Computed values

(O₂)_Se defect in isolated 1L 1T-ZrSe₂ was studied in dielectric-dependent range-separated hybrid r2SCAN (remark: depends on the cell's size; the same atoms are lower as another defect; one charge is never the lowest in HSE06 (negative U); such values missed their lab check), where its transition level above valence band (0/-1) equals 1.15 eV, its transition level below conduction band (0/-1) equals 0.67 eV and its transition level relative to the vacuum level (0/-1) equals -5.34 eV.
Within rev-vdW-DF2//r2SCAN+rVV10, the ligand transfer F* + AlCl(CH3)2 → CH3* + AlFCl(CH3), which hands CH3 to a top Zr atom (originally bonded to 5 F and 3 O) on fluorinated monoclinic ZrO₂(-111) surface at a F coverage of 18.0 nm⁻² (1.33 nm² slab cell) (remark: not checked against measurements; the starting site has a lower form; the surface is metastable, as it has a lower form) is found to have an adsorption energy before reaction (negative if bound) of -1.19 eV, a reaction energy (from the separated reactants to the separated products) of 0.36 eV, a reaction energy (from the separated reactants to the adsorbed products, before desorption) of -0.84 eV and a desorption energy of the gaseous product of 1.20 eV.
Within RPBE//r2SCAN+rVV10, the reaction 1/2 Br2(g) → Br(surface) on Mo(110) + 10.7 Br/nm² (adsorbed on the bare surface) (0.84 nm² slab cell) (remark: r2SCAN+rVV10 missed its lab check) is found to have a mean reaction energy (from zero up to this coverage) of -1.38 eV and a mean reaction energy (from 7.2 per nm² up to this coverage) of 0.01 eV.
Within r2SCAN-D4//ωB97X-D3(BJ), the product complex of the gas-phase reaction Si(CH3)3(OCH3) + Si(OH)(NH2)3 → Si(CH3)3(OSi(NH2)3) + CH3OH (singlet; second reactant: a molecular model of a silanol on nitride; surface modeled: silicon nitride) (remark: not checked against measurements) is found to have an enthalpy at 298 K relative to the separated reactants of -54.4 kJ/mol.
one Pd adatom on free-standing monolayer 1H-MoS₂ with a 21.8° pentagon-heptagon tilt boundary containing S-S bonds was studied in RPBE on r2SCAN+rVV10 geometries (remark: not checked against measurements; a trap on the path costs more to leave; assumes that the spin changes freely; leaving the opening costs more), where its barrier to pass through the sheet from where it lands equals 0.74 eV.
An O atom (neighbours Zn at 1.94 Å (which has 4 O), Zn at 1.99 Å (4 O), Zn at 2.00 Å (4 O), Zn at 2.22 Å (5 O)) in amorphous In-Zn mixed oxide with a molar In-to-Zn ratio of 1:3 (quenched sample no. 2, free of defects, convolved with a 1 eV broadening function, energies calibrated on the observed peak of ZnO) was studied in r2SCAN with half a core hole (remark: not checked against measurements; a learned potential made the glass), where its peak cross-section of the O K-edge absorption (1st of 4 peaks) equals 1.16 Mb, its peak cross-section of the O K-edge absorption (2nd of 4 peaks) equals 0.90 Mb, its peak cross-section of the O K-edge absorption (3rd of 4 peaks) equals 0.52 Mb and its peak cross-section of the O K-edge absorption (4th of 4 peaks) equals 0.57 Mb.
A Sn-vacancy complex in diamond cubic Si (μ_tot(q = +1) = 1 μB, μ_tot(q = 0) = 2 μB) was studied in r²SCAN (remark: it has rearranged away from the named sites; the spin is unsure; depends on the cell's size; this method missed its lab check), where its transition level above valence band (+1/0) equals 0.11 eV and its transition level below conduction band (+1/0) equals 0.67 eV.
Within PBE0-D3(BJ)/SMD//B3LYP-D4 with no outer waters and a literature proton hydration energy, the acid dissociation HSO₄⁻ ⇌ SO₄²⁻ + H⁺ in aqueous solution (ligand, in any protonation state: sulfate) (remark: the same calculation in ωB97M-V/SMD missed its lab check; the method's mean absolute error on like measurements is 3.8 log units) is found to have a pKa at 25 °C of 9.0.